First-principles data

a-Nb2O5, reaction Nb-O + CH3OH → Nb-OCH3 + H-O of one molecule with one Nb-O bond, one site chosen for a low-lying TS, d(Nb–O) = 2.05 Å, ∠Nb–O–Nb = 135°, 6 O on the attacked Nb, 2 Nb on the leaving O by transition-state theory on r²SCAN+rVV10 (remark: not checked against measurements; a learned potential made the glass; the search is unsure in glasses with a metal; the attacked bond doesn't fully break; no tunnelling or back reaction) -> log10 of the rate constant in s⁻¹ (once the molecule is beside the bond, 400 °C) 5.7, log10 of the rate per bond in s⁻¹ (in equilibrium with the gas at 1 bar, 400 °C) 2.4, log10 of the rate constant in s⁻¹ (once the molecule is beside the bond, 900 °C) 8.8, log10 of the rate per bond in s⁻¹ (in equilibrium with the gas at 1 bar, 900 °C) 3.0
a-ZnSnO3, reaction Zn-O + H2 → Zn-H + H-O of one molecule with one Zn-O bond, at one 2 Å bond chosen for a low-energy saddle point, where the Zn under attack has 4 O neighbours and the leaving O has 1 Zn and 2 Sn, its other bonds lying at 102° and 117° to this one by transition-state theory on r²SCAN+rVV10 (remark: not checked against measurements; a learned potential made the glass; other bonds change too; the search is unsure in glasses with a metal; reducing the cations instead may be far more favourable; no tunnelling or back reaction) -> log10 of the rate constant in s⁻¹ (once the molecule is beside the bond, 400 °C) 11.5, log10 of the rate per bond in s⁻¹ (in equilibrium with the gas at 1 bar, 400 °C) 0.2, log10 of the rate constant in s⁻¹ (once the molecule is beside the bond, 900 °C) 12.2, log10 of the rate per bond in s⁻¹ (in equilibrium with the gas at 1 bar, 900 °C) 2.9
O diffusion into the Pt(111) surface, O overlayer of areal density 10.6 nm⁻² (5 atoms per cell), most weakly held atom penetrating from its optimal site no more than 2.15 Å beneath the surface to its optimal site 2.15 to 4.3 Å beneath it, remainder left adsorbed by RPBE + harmonic transition-state theory on rescaled rev-vdW-DF2 geometries and vibrations (remark: not checked against measurements; the layer reconstructs the surface, and other reconstructions may be lower; the saddle leads to a state with a displaced host atom) -> log10 of the rate constant in s⁻¹ (200 °C) 2.8, log10 of the rate constant in s⁻¹ (300 °C) 4.6, log10 of the rate constant in s⁻¹ (400 °C) 5.9
a-Hf2Si2O5N2, reaction Si-O + H2 → Si-H + H-O of one molecule with one Si-O bond, at one 1.59 Å bond picked as typical, with the attacked Si bonded to 2 O and 2 N, and the leaving O to 1 Si and 1 Hf at an angle of 171° to the bond by transition-state theory on r²SCAN+rVV10 (remark: not checked against measurements; a learned potential made the glass; other bonds change too; may be several orders of magnitude too high; the search is unsure in glasses with a metal; the attacked bond doesn't fully break; no tunnelling or back reaction) -> log10 of the rate constant in s⁻¹ (once the molecule is beside the bond, 25 °C) -33.9, log10 of the rate per bond in s⁻¹ (in equilibrium with the gas at 1 bar, 25 °C) -34.9
outward hopping of H at the Al termination of NiAl(100), H areal density 1.5 × 10¹⁴ cm⁻², depth 2.15–4.3 Å → 0–2.15 Å, lowest-energy subsurface site in each range, w/o tunneling by RPBE + harmonic transition-state theory on rescaled rev-vdW-DF2 geometries and vibrations (remark: not checked against measurements) -> log10 of the rate constant in s⁻¹ (200 °C) 8.8, log10 of the rate constant in s⁻¹ (300 °C) 9.6, log10 of the rate constant in s⁻¹ (400 °C) 10.1
outward migration of fluorine at Nb(110), fluorine at 1.6 atoms/nm², resurfacing from the most favorable site at most 2.15 Å deep to the most favorable surface site by r²SCAN+rVV10 + harmonic transition-state theory on rescaled rev-vdW-DF2 geometries and vibrations (remark: not checked against measurements) -> log10 of the rate constant in s⁻¹ (200 °C) 9.1, log10 of the rate constant in s⁻¹ (300 °C) 9.7, log10 of the rate constant in s⁻¹ (400 °C) 10.1
outward migration of oxygen at Ru(0001), most weakly bound atom of a 15.7 atoms/nm² O adlayer (9 per cell), the rest remaining adsorbed, from its most stable site at a depth of 2.15–4.3 Å to its most stable subsurface site within 2.15 Å of the surface by BEEF-vdW + harmonic transition-state theory on rescaled rev-vdW-DF2 geometries and vibrations (remark: not checked against measurements) -> log10 of the rate constant in s⁻¹ (200 °C) 0.9, log10 of the rate constant in s⁻¹ (300 °C) 3.1, log10 of the rate constant in s⁻¹ (400 °C) 4.6
outward migration of fluorine at Rh(110), fluorine at 1.6 atoms/nm², resurfacing from the most favorable site at most 2.15 Å deep to the most favorable surface site by rev-vdW-DF2 + harmonic transition-state theory (remark: not checked against measurements; a host atom moved far off its site; the saddle leads to a state with a displaced host atom) -> log10 of the rate constant in s⁻¹ (200 °C) 7.8, log10 of the rate constant in s⁻¹ (300 °C) 8.7, log10 of the rate constant in s⁻¹ (400 °C) 9.3
outward hopping of F at the Si termination of NiSi2(111), most weakly bound atom of a 5.9 atoms/nm² F adlayer (3 per cell), the rest remaining adsorbed, from its most stable site at a depth of 2.58–5.16 Å to its most stable subsurface site within 2.58 Å of the surface by RPBE + harmonic transition-state theory on rescaled rev-vdW-DF2 geometries and vibrations (remark: not checked against measurements; a whole plane shifted sideways, so it may depend on the slab's size) -> log10 of the rate constant in s⁻¹ (200 °C) 5.8, log10 of the rate constant in s⁻¹ (300 °C) 6.9, log10 of the rate constant in s⁻¹ (400 °C) 7.7
outward migration of fluorine at the Ni/Si-terminated (111) surface of NiSi, b shortest, c longest (b < a < c), F layer of 10.4 nm⁻², 8 per cell, least tightly bound atom from its most stable site at depth ≤ 2.15 Å to its most stable site on the surface, with the others still on the surface by BEEF-vdW + harmonic transition-state theory on rescaled rev-vdW-DF2 geometries and vibrations (remark: not checked against measurements; metastable, as a structure with another adatom moved lies lower; the saddle leads to a state with another adatom moved) -> log10 of the rate constant in s⁻¹ (200 °C) 10.9, log10 of the rate constant in s⁻¹ (300 °C) 11.2, log10 of the rate constant in s⁻¹ (400 °C) 11.5
inward F transport at the ε-TaN(10-11) surface terminated by N, 1.2 × 10¹⁴ F atoms/cm², from the preferred adsorption site to the preferred site up to 2.15 Å below the surface by r²SCAN+rVV10 + harmonic transition-state theory on rescaled rev-vdW-DF2 geometries and vibrations (remark: not checked against measurements; rough, as the saddle is mainly a motion of other atoms; the saddle leads to a state with a displaced host atom) -> log10 of the rate constant in s⁻¹ (200 °C) -40.6, log10 of the rate constant in s⁻¹ (300 °C) -31.4, log10 of the rate constant in s⁻¹ (400 °C) -24.9
outward hopping of F at the Sc termination of ScSi(010), a, b, c with c < a < b, 1.7 atoms of F per nm², segregation from the most stable site ≤ 2.15 Å deep to the most stable surface site by RPBE + harmonic transition-state theory on rescaled rev-vdW-DF2 geometries and vibrations (remark: not checked against measurements; run without spin, though it may be magnetic; metastable, as a structure with a displaced host atom lies lower; a lower minimum on the inner side makes the barrier from there higher; the saddle leads to a state with a displaced host atom) -> log10 of the rate constant in s⁻¹ (200 °C) 11.6, log10 of the rate constant in s⁻¹ (300 °C) 11.9, log10 of the rate constant in s⁻¹ (400 °C) 12.0